Calculated properties

Q: What does PBEsol give for silicon on the vanadium site in tetragonal WV2HfO10 (space group P4) (substituted fraction x = 1/4)?
A: The total magnetization of the cell is 1 Bohr magnetons and the maximum site-projected spin moment is 0.303 Bohr magnetons.

Q: What does PBEsol give for Nb substituting for Ti in HfTi2Pt4Sb4 (space group I-42m) (1 in 8) (remark: doubtful)?
A: The total magnetization of the cell is 0.224 Bohr magnetons and the maximum site-projected spin moment is 0.086 Bohr magnetons.

Q: What does r2SCAN+rVV10 give for nickel on the lead site in B1 PbTe (substituted fraction x = 1/16)?
A: The total magnetization of the cell is 2 Bohr magnetons and the maximum site-projected spin moment is 1.351 Bohr magnetons.

Task: estimate the MGGAC result for ruthenium on the titanium site in LiNbO3-type TiMgO3 (substituted fraction x = 1/8).
Answer: total magnetization of the cell 2.01 Bohr magnetons

Task: estimate the SCAN+rVV10 result for neutral interstitial oxygen in orthorhombic UBaSi2O8 (space group Cmcm) (24 atoms/cell) (remark: doubtful).
Answer: total magnetization of the cell 2.001 Bohr magnetons

Task: estimate the r2SCAN+D3(BJ)-ATM result for a neutral sodium monovacancy (site 2 of 2) in rhombohedral BiNa2KBr6 (space group R3) (30 atoms/cell).
Answer: total magnetization of the cell 1 Bohr magnetons and maximum site-projected spin moment 0.096 Bohr magnetons

Q: What does r2SCAN give for a neutral calcium-on-iodine antisite in rhombohedral Ca2KO6I (space group R3) (40 atoms/cell)?
A: The total magnetization of the cell is 5 Bohr magnetons and the maximum site-projected spin moment is 1.028 Bohr magnetons.

Q: What does HSE06 give for palladium on the magnesium site in tetragonal Al2MgO4 (space group I41/amd) (substituted fraction x = 1/4)?
A: The total magnetization of the cell is 2 Bohr magnetons and the maximum site-projected spin moment is 1.313 Bohr magnetons.